Computed values

PET-OMat-S (machine-learned potential) predicts that the (110) surface of HfCoNiGa (space group F-43m) (4.2 Å film) has a surface energy of 1.51 J/m2.
DFT (PBEsol) predicts that ordered Cd<sub>0.5</sub>Hg<sub>0.5</sub>S (11-20) (space group R3m, rhombohedral) (film thickness 4.1 Å) has a surface energy of 0.27 J/m2.
hybrid DFT (HSE06) gives Sc<sub>3</sub>HfSn<sub>2</sub>C<sub>2</sub> (11-20) (space group P3m1, trigonal) (film thickness 6.7 Å) (remark: doubtful: it includes the strain energy of another functional's geometry) a surface energy of 1.76 J/m2.
hybrid DFT (HSE06) gives Ti<sub>3</sub>AuAl<sub>2</sub> (100) (space group Cmmm, orthorhombic) (film thickness 3.9 Å) (remark: doubtful: it includes the strain energy of another functional's geometry) a surface energy of 1.93 J/m2.
DFT (r2SCAN) gives Sr<sub>2</sub>Ni<sub>2</sub>Sn<sub>2</sub>N (010) (space group C2/m, monoclinic) (film thickness 6.2 Å) a surface energy of 1.03 J/m2.
DFT (r2SCAN) predicts that the (100) surface of Cu2Ge3O8 (space group C2/m) (9.6 Å film) (remark: not the ground state) has a surface energy of 0.65 J/m2.
DFT (r2SCAN) predicts that TlMnCl<sub>3</sub> (001) (space group Pnma, orthorhombic) (film thickness 7.2 Å) has a surface energy of 0.16 J/m2.
DFT (PBEsol) gives Ag<sub>5</sub>Al<sub>2</sub> (10-11) (space group R-3m, rhombohedral) (film thickness 7.5 Å) a surface energy of 1.12 J/m2.